DFT results

According to DFT-LDA, wurtzite AlN alloyed with Ca and Si at 8.33% and 8.33% of the cation sites, respectively (σ = 0, single SQS configuration, Al40Ca4Si4N48) (remark: not checked against measurements) has an a-axis lattice parameter of 3.124 angstrom and a c of 5.000 angstrom.

At the rev-vdW-DF2 on r²SCAN+rVV10 geometries level, one Y atom on an ideal, vacancy-free InSe ML membrane (freestanding) (remark: not checked against measurements; a lower state that displaces an atom of the sheet isn't counted) shows an activation energy for penetration of the sheet from its lowest-energy site of 2.08 eV.

According to PBEsol on r²SCAN geometries, 1/2[1-11](110) slip in MoSi2 (molybdenum disilicide) in I4/mmm (slip between atomic layers 2.28 Å apart, 2% in-plane biaxial compression) (remark: not checked against measurements) has an unstable stacking-fault energy, relaxed only along the normal of 2490 mJ/m².

According to ωB97M-V//r²SCAN+rVV10, the reaction SiCl4(g) → SiCl3* + Cl* (dissociative adsorption; SiCl3 goes to the C atom and Cl to the Si atom) at two bonded surface atoms (bare Si and bare C) on otherwise H-covered 4H-SiC(11-20) (in-plane supercell area 1.07 nm²) (remark: r2SCAN+rVV10 missed its lab check on barriers) has a transition-state energy relative to the adsorbed state of 0.50 eV, a ΔE‡ measured from the infinitely separated reactants of -0.09 eV, an energy barrier of the reverse step of 1.68 eV and a max(E_j − E_i) over all states i and later states j of the reaction path of 0.50 eV.

At the HSE06-D3(BJ)//r²SCAN+rVV10 level, the reaction GeH3* → GeH2* + H* (decomposition of an adsorbed fragment; the group's H moves to a surface Si atom that is two bonds from its site, and its Ge atom bonds to a surface Si atom that is bonded to its site) at the two atoms of one dimer (Si-GeH3 and Si-H) on otherwise clean Si(001)-2×1, strained by −3.0% in its plane (2.22 nm² cell) (remark: not checked against measurements; a bare dimer is flat rather than buckled in some state) shows a ΔE_r to the product at the lowest-energy site found of -1.05 eV.

According to r²SCAN+rVV10, a slab model of the antipolar orthorhombic Pbca HfO2 (201) surface (free-standing, 5 cation layers) (indices in the a, b, c = 10.0, 5.2, 5.0 Å setting, adsorbate-free) (remark: not checked against measurements; it may have no barrier to the lower form; only metastable) has a bond length averaged over cation layer 1 counting inward from the surface with the higher vacuum level E_vac of 2.071 angstrom, a bond length averaged over cation layer 2 counting inward from the surface with the higher vacuum level E_vac of 2.128 angstrom, a bond length averaged over cation layer 3 counting inward from the surface with the higher vacuum level E_vac of 2.148 angstrom, a bond length averaged over cation layer 4 counting inward from the surface with the higher vacuum level E_vac of 2.135 angstrom and a bond length averaged over cation layer 5 counting inward from the surface with the higher vacuum level E_vac of 2.055 angstrom.

At the RPBE level, GaN (gallium(III) nitride) in P63mc (wurtzite-type, stretched along [10-10] with transverse and shear stresses relaxed to zero) shows a true stress at 20% tensile strain of 25.3 GPa.

According to r²SCAN-D4/SMD//B3LYP-D4, the aqueous cleavage of the Si-O bond of Si(OH)2-O in the ring Si(OH)2O(SiH2O)4 (a cluster model of SiO2) by H3PO4 (3 additional explicit H₂O, etchant at 1 mol L⁻¹, associative reaction path) (remark: this method missed its lab check) has a ΔG‡ at 25 °C (maximum rise in G from the reactants or any prior minimum) of 61.3 kJ/mol and a log10 k (Eyring, per bond, k in s⁻¹, 25 °C, 1 M etchant) of 2.1.

At the CCSD(T)//ωB97X-D3(BJ) level, the gas-phase dissociation NEtMe → NEt + CH3 (parent molecule: ethylmethylaminyl radical) (remark: not checked against measurements) shows a BDE at 0 K of 3.09 eV.

At the LAK on r²SCAN geometries level, an In atom (neighbours O at 2.11, 2.19, 2.21, 2.23, 2.25, 2.28 and 2.51 Å; nearest metal Ga at 3.02 Å; 3.18 Å from the defect) at interstitial H (charge 0; as H on metal; nearest metals In at 2.1 Å, Ga at 2.7 Å, In at 2.8 Å, In at 3.2 Å and Ga at 3.2 Å) in amorphous In-Ga oxide (In:Ga = 2:1) (remark: a learned potential made the glass; the structure isn't a minimum in HSE06; this form is never the stable one in HSE06) shows a s-orbital spin population in the atom's PAW sphere of -0.002 electrons, an atomic p spin population (PAW sphere) of -0.002 electrons and a spin-up minus spin-down d occupation in the atom's PAW sphere of 0.000 electrons.

At the PBE0-D3(BJ)//ωB97X-D3(BJ) level, the dissociative attachment process e + AlHCl2 → Cl⁻ + AlHCl in the gas phase (remark: not checked against measurements) shows a minimum energy thermochemically required for the reaction at 0 K of 1.40 eV.

At the r2SCAN meta-GGA level, an O atom (bonded to 1 In and 2 Ga; 3.45 Å from the defect) at interstitial H (charge +1; as a hydroxyl; nearest metals Ga at 2.3 Å, Ga at 2.3 Å, Zn at 2.4 Å, Zn at 2.5 Å and In at 2.6 Å) in amorphous indium gallium zinc oxide with an atomic ratio of In:Ga:Zn = 2:2:1 (remark: such values missed their lab check; a learned potential made the glass; includes a lasting rearrangement of the glass) shows a C_Q(¹⁷O) of 5.75 MHz and an asymmetry parameter of the nuclear quadrupole interaction of 0.09.

According to LAK on r²SCAN geometries, a Ga atom (bonded to 5 O; 3.65 Å from the defect) at an O vacancy holding one H (charge -1; as H on metal; the missing O was bonded to 1 In, 2 Ga and 1 Zn; nearest metals Ga at 1.6 Å, In at 1.8 Å, Ga at 2.1 Å, Zn at 2.6 Å and Zn at 3.6 Å) in amorphous indium gallium zinc oxide with an atomic ratio of In:Ga:Zn = 1:2:1 (remark: such values missed their lab check; a learned potential made the glass; metals trap two of the electrons, and in HSE06 such forms are almost never as stable as charge +1) has a C_Q (e²qQ/h) of ⁷¹Ga of 26.9 MHz.

At the rev-vdW-DF2 level, the O adatom on the Al-terminated Al3Ti(110) surface (O adlayer at 10.0 at./nm² (7 at./cell), energetically preferred site of the most weakly held atom, rest of the layer still on the surface) (remark: the layer reconstructs the surface, and other reconstructions may be lower; metastable, as a structure with one of the layer's atoms under the surface lies lower) shows a greatest distance moved by a host atom under the combined influence of the cell's O atoms of 1.25 angstrom and a host deformation energy E_def (per cell, all O atoms combined) of 2.57 eV.

According to RPBE//rev-vdW-DF2, PF* dissociation to F* and P* on the Ru(0001) surface has an intrinsic activation energy of the surface step, from the adsorbed reactant of 0.98 eV.

According to ωB97X-D3(BJ), the transition state of the gas-phase reaction Al(CH3)3 + B(OH)(OSiH3)2 → Al(OB(OSiH3)2)(CH3)2 + CH4 (singlet path; second reactant: a molecular model of boron's hydroxyl; surface modeled: silica) has a length of the Al-C bond being cleaved of 2.11 angstrom, a breaking-bond Al-C MBO of 0.72, a length of the H-O bond being cleaved of 1.16 angstrom, a breaking-bond H-O MBO of 0.45, an Al···O separation in the nascent bond of 1.92 angstrom and a Mayer bond order of the forming Al-O bond of 0.54.

According to r2SCAN meta-GGA, an O atom (bonded to 3 In; 2.57 Å from the defect) at interstitial H (charge -1; as H on metal; nearest metals In at 1.9 Å, In at 2.0 Å, Ga at 3.0 Å, In at 3.1 Å and In at 3.4 Å) in amorphous InGaO_x (In/Ga = 3/1) (remark: not checked against measurements; a learned potential made the glass; usually not the lowest form at this charge; includes a lasting rearrangement of the glass; without the cell's charged background, about 0.2 eV higher per unit of positive charge; with the core hole its sign may differ) has an initial-state O 1s core-level binding energy shift relative to the O average in the defect-free film of -0.51 eV and a change in the atom's initial-state O 1s binding energy on introducing the defect of -0.29 eV.

At the LAK on r²SCAN geometries level, crystalline InGaZnO4 (R3m) at a substitutional Hf doping level of 3.1×10²¹/cm³ (Ga-site fraction 25%) (crystalline, Ga and Zn in distinct layers, ordered neutral dopants, lattice constants fixed at pristine r2SCAN values, SOC neglected) (remark: not checked against measurements) shows a dopant-induced VB edge shift (host-core reference) of -0.149 eV, a remaining spectral weight at the top of the valence band of 95 %, a Hf character at the top of the valence band of 0.7 %, a ΔE_CBM (doped minus undoped, host cores aligned) of 0.060 eV, a band-unfolding weight of the CBM state of 95 % and a Hf-projected weight of the conduction-band edge of 2.5 %.

At the r²SCAN-D4/SMD//B3LYP-D4 level, the aqueous cleavage of the Si-N bond of Si(CH3)(NH2)2-NHSiH3 (a cluster model of SiCN) by OH⁻ (3 further explicit waters, etchant at 1 mol/L, associative path) (remark: this method missed its lab check; the change with temperature is unreliable; ωB97M-V's Si-N barriers are far below those from measured etch rates) shows a log10 k (Eyring, per bond, k in s⁻¹, 80 °C, 1 M etchant) of 1.7.

According to r²SCAN-D4//ωB97X-D3(BJ), the AsOBr + O⁺ + 2e⁻ channel in the electron ionization of gas-phase AsO2Br (remark: not checked against measurements) has a minimum energy thermochemically required for the reaction at 0 K of 16.70 eV.

According to ωB97M-V/C-PCM//B3LYP-D4 with no outer waters, the aqueous equilibrium [Ni(H2O)6]²⁺ + C4H2O4²⁻ ⇌ [Ni(C4H2O4)(H2O)5] + H2O (ligand, in any protonation state: maleate) (remark: the same calculation in ωB97M-V/SMD missed its lab check) has a log₁₀ K_bind (25 °C) of 20.3.

At the transition-state theory on r²SCAN+rVV10 level, the reaction [C4H9O3P]H* + Ru(EtCp)2 → [C4H9O3P]Ru(EtCp)* + EtCpH (Ru(EtCp)2 = bis(ethylcyclopentadienyl)ruthenium) at a full inhibitor layer of butylphosphonic acid (bound by BuPO3H2 + OH* → PC4H10O3* + H2O; 5.4 per nm²), less one molecule per cell, on amorphous Al2O3 surface bearing 7.2 OH groups per nm² (1.11 nm² supercell, gas pressure 10 Pa) (remark: not checked against measurements; one patch of a glass that a learned potential made; the reference layer relaxed to a lower form; the slab has a lower form; with estimated vibrations) shows a log10(k_des/s⁻¹) of the gaseous product at 250 °C of 10.8 and a decadic logarithm of the reaction probability per incident molecule at 250 °C of -21.3.

At the HSE06 (partly with r²SCAN force constants) + T-matrix and Boltzmann transport level, In-site Mg in cubic indium(III) phosphide in F-43m (q = -1, n_def = 1 × 10²⁰ cm⁻³, no scattering by free carriers) (remark: the same calculation in r2SCAN missed its lab check on dopants that give free carriers; the defect's scattering is probably a little low; the change in the bonds probably reaches beyond the atoms calculated) shows a mean phonon-defect scattering rate τ⁻¹ at a frequency of 0.5 THz of 0.038 ns⁻¹, a mean phonon-defect scattering rate τ⁻¹ at a frequency of 1 THz of 0.67 ns⁻¹, a mean phonon-defect scattering rate τ⁻¹ at a frequency of 1.5 THz of 4.7 ns⁻¹, a mean phonon-defect scattering rate τ⁻¹ at a frequency of 2 THz of 21 ns⁻¹ and a mean phonon-defect scattering rate τ⁻¹ at a frequency of 3 THz of 80 ns⁻¹.

According to r2SCAN meta-GGA, Ru at the Σ5 (210)[001] symmetric tilt grain boundary in fcc Cu (substituting for Cu 1.1 Å from the boundary plane, one solute atom per 0.86 nm²) (remark: this method missed its lab check) has a dopant or impurity segregation energy, bulk Cu substitutional site as zero (negative if trapped) of 0.34 eV.

According to ωB97X-D3(BJ), gaseous SbH2(SiMe3)⁺ (doublet, cation of: dihydrido(trimethylsilyl)antimony) has a zero-point energy of 3.409 eV.

At the optB88-vdW//rev-vdW-DF2 level, the step in which adsorbed IrCl3 and adsorbed Si react to give adsorbed IrCl2 and adsorbed SiCl on Ir(111) (remark: the same calculation in rev-vdW-DF2 missed its lab check; the barrier may be too low, as DFT didn't follow the whole path; a lower minimum lies just before the saddle) shows a ΔE‡ from the separately adsorbed reactants of 0.06 eV.

At the DFT (PBEsol) level, the Σ5 (001) twist grain boundary in C11b WSi2 (remark: not checked against measurements; a lower structure may exist) shows an excess energy of the grain boundary per unit area of 2.414 J/m^2.

At the HSE06 on r²SCAN geometries level, a Ga atom (neighbours O at 1.82, 1.85, 1.86 and 1.87 Å; nearest metal Ga at 3.05 Å; 4.58 Å from the defect) at an O vacancy (charge +1; the missing O was bonded to 3 Ga; nearest metals Ga at 1.8 Å, Ga at 2.0 Å, Ga at 2.5 Å, In at 3.4 Å and Ga at 3.9 Å) in amorphous InGaO_x (In/Ga = 1/1) (remark: not checked against measurements; a learned potential made the glass; it may ionize in a larger cell; this method's Ga and In couplings were 30 to 70% too small in two measured radicals; the isotropic part lacks core polarization; this form is never the stable one in HSE06) shows an A_iso(⁶⁹Ga) of 121 MHz, a ⁶⁹Ga principal hyperfine coupling (smallest in magnitude) of 117 MHz, a ⁶⁹Ga hyperfine tensor eigenvalue of second-largest magnitude of 118 MHz and a ⁶⁹Ga hyperfine coupling A_zz (largest-magnitude principal value) of 128 MHz.

At the HSE06 (relaxed in HSE06) level, fluorine incorporated in place of oxygen in an amorphous oxide of In, Ga and Zn in the atomic ratio 2:1:1 (threefold O site in the pristine host, with Ga at 1.87 Å and In at 2.10 and 2.25 Å) (remark: a learned potential made the glass; not checked against measurements; one site in one model) shows a reaction energy ΔE for V_O (charge 0) + ½F2 → filled site (charge +1) with E_F at the conduction band minimum (negative if favourable) of -4.59 eV and a reaction energy ΔE for V_O (charge +2) + ½F2 → filled site (charge +1) with E_F at the conduction band minimum (negative if favourable) of -4.39 eV.

At the rev-vdW-DF2//r²SCAN+rVV10 level, butylamine adsorbed on pristine Mo(110) (in-plane cell area 1.12 nm²) (remark: this method missed its lab check on desorption) shows a non-dissociative adsorption energy (negative if bound) of -1.50 eV.

According to r²SCAN on HSE06 geometries, interstitial C in monoclinic ZrO2 in P21/c (charge +3, spin 1/2, about C1 symmetry, nucleus: Zr with 7 O at 2.02 to 2.37 Å, 4.56 Å from the atom with the most spin) (remark: this charge is never the stable one; the isotropic part lacks core polarization; in a test radical the isotropic part was over 25% off the all-electron value) has a ⁹¹Zr anisotropic hyperfine coupling constant b (A∥ = a + 2b) of -0.94 MHz.

At the r²SCAN+rVV10 level, the reaction [C5H7O2]* + Hf(NMe2)4 → NMe2* + [C5H7O2]Hf(NMe2)3* (Hf(NMe2)4 = tetrakis(dimethylamido)hafnium) at a full inhibitor layer of acetylacetone (enol) (bound by Hacac + OH* → C5H7O2* + H2O; 2.8 per nm²) on wurtzite CoO(0001) with 5.7 bridging OH per nm² (a model of cobalt's native oxide) (1.40 nm² cell) (remark: an unconfirmed saddle; other bonds change too) shows a length of the reacting Hf–O bond in the transition-state structure of 2.62 angstrom, a length of the reacting N–Co bond in the transition-state structure of 2.05 angstrom and a length of the reacting Hf–N bond in the transition-state structure of 2.57 angstrom.